tetragonal CsKMnF2Cl4 [I-4m2] / r2SCAN meta-GGA / mean electron mass 1.20 electron masses
tetragonal ordered AlP0.6As0.4 [I-4m2] / DFT-LDA / computed smallest direct gap 1.461 eV
monoclinic Na2CuAg3Cl6 [C2], -3.6% (100) biaxial strain, out-of-plane dimension fixed / ωB97X / computed band gap 7.57 eV
orthorhombic ScGa2 [Cmcm] / PET-OMAD-S (machine-learned potential) (remark: without LO-TO splitting) / top optical phonon 264 cm⁻¹
BaWF6 [P312] / r2SCAN+SOC / energy of formation -3.08 eV per atom
orthorhombic In3AlP2As2 [Amm2] / r2SCAN meta-GGA / density 4.725 g/cm³ / mean distance to the nearest neighbour 2.498 Å / lattice constant a 4.159 Å / lattice constant b 8.350 Å / lattice constant c 11.80 Å / mean distance from the Al site to its 4 nearest neighbours 2.463 Å
MgLa2HfO6 [R3] / mBEEF / energy of formation -3.67 eV per atom
tetragonal TaTiSi2As2 [P4mm] / PET-OMAD-S (machine-learned potential) (remark: without LO-TO splitting) / top optical phonon 415 cm⁻¹
rhombohedral Mg2CdZnSe4 [R3m] / DD-r2SCANH / computed smallest direct gap 2.930 eV
Cs3Sc2AlSb3H3 [R3] / r2SCAN meta-GGA / computed band gap 1.80 eV
hexagonal ZnS [P6_3mc], under biaxial strain of +1% in the (0001) plane / r2SCAN meta-GGA / strain normal to the (0001) plane -0.609 %
tetragonal Al3BN2P2 [P-4m2], under biaxial strain of +1.6% in the (001) plane / DFT-LDA / volume 12.7 Å³ per atom
InScO3 [R3c] / r2SCAN meta-GGA / energy of formation -2.84 eV per atom
tetragonal SrCa2LaIr [P4/mmm] / r2SCAN meta-GGA / density of states within about 0.2 eV of the Fermi level 0.706 states/eV per atom / Drude plasma energy (mean over directions) 3.040 eV / Drude plasma energy (in the basal plane) 2.934 eV / Drude plasma energy (along c) 3.241 eV / resistivity times mean free path, ρλ (mean over directions) 23.60 10⁻¹⁶ Ω m² / resistivity times mean free path, ρλ (in the basal plane) 25.25 10⁻¹⁶ Ω m²
cubic Ba3AlO [Pm-3m] / r2SCAN meta-GGA / density 4.621 g/cm³ / mean distance to the nearest neighbour 2.960 Å / lattice constant a 5.468 Å / mean distance from the Al site to its 12 nearest neighbours 3.866 Å
tetragonal LaRhAl5 [P4/mmm] / r2SCAN meta-GGA / density 4.628 g/cm³ / mean distance to the nearest neighbour 2.706 Å / lattice constant a 4.361 Å / lattice constant c 7.108 Å / mean distance from the Rh site to its 8 nearest neighbours 2.555 Å